First-principles data

Compound & Symmetry & Functional & Absorption cross section per unit volume of a small sphere in water from 400 to 700 nm [μm²/μm³] & Absorption cross section per unit volume of a small sphere in water from 700 to 1350 nm [μm²/μm³] \\
\hline
hexagonal DyInNi & P6̄2m & r2SCAN meta-GGA & 15 & 6.3 \\
Y6Pt5Ag & Immm & r2SCAN meta-GGA & 29 & 8.2 \\
tetragonal AsSeSn₂ & I4₁/amd & r2SCAN+rVV10 & 8.8 & 4.7 \\
rhombohedral Au₃Pt₃Zr₂ & R32 & r2SCAN meta-GGA & 11 & 4.8 \\
orthorhombic InLaY₂ & Imm2 & r2SCAN meta-GGA & 18 & 6.0 \\
orthorhombic N₃OZr₄ & Cmmm & r2SCAN meta-GGA & 30 & 2.3 \\
tetragonal As₂CaRhRu & I4̄m2 & r2SCAN meta-GGA & 20 & 6.1 \\
orthorhombic BiS₄Sc₆ & Cmcm & r2SCAN meta-GGA & 32 & 6.6 \\
monoclinic AgAlSr & P2₁/c & r2SCAN meta-GGA & 29 & 4.6 \\
tetragonal Al₈Cu₄Zr & I4/mmm & r2SCAN meta-GGA & 9.7 & 3.7 \\
orthorhombic AlGaLa & Pnma & r2SCAN meta-GGA & 12 & 4.4 \\
monoclinic Cu₆Ga₂Zn₃ & C2/m & r2SCAN meta-GGA & 15 & 3.0 \\
orthorhombic Al₅Ca₂Cu₅ & Pmmm & r2SCAN meta-GGA & 17 & 6.9 \\
tetragonal AsLaRu₂Si & I4mm & r2SCAN meta-GGA & 14 & 7.6 \\
tetragonal IrMg₄Pd₃ & P4/mmm & r2SCAN meta-GGA & 25 & 4.4 \\
Heusler GaRu₂Ti & Fm3̄m & r2SCAN meta-GGA & 6.4 & 5.7 \\